compound; space group; theory; result
HfTi4In; Cmmm; r2SCAN; "plasma frequency 2.30 eV; rms Fermi velocity 2.06 ×10⁵ m/s; resistivity times mean free path 20.9 ×10⁻¹⁶ Ω m²; lowest plasma frequency 1.75 eV; highest plasma frequency 2.59 eV; resistivity times mean free path along best axis 16.0 ×10⁻¹⁶ Ω m²"
Mg3CdTe4; P-4m2, #115; r²SCAN+rVV10; "gap slope with pressure 101 meV/GPa; calculated gap slope with log volume -4.01 eV; calculated least direct gap slope with log volume -4.01 eV; hydrostatic bulk modulus 39.6 GPa"